Computed values

1. rhombohedral CoCrO3 (space group R3c, no. 161), transition: Curie: r2SCAN disordered spins, mean field mean-field Curie temperature from disordered local moments 184 K
2. full-Heusler Co2FeSi, transition: Curie: PBE disordered spins, mean field mean-field Curie temperature from disordered local moments 922 K
3. Heusler Co2MnSb, transition: Curie: PBE disordered spins, mean field mean-field Curie temperature from disordered local moments 950 K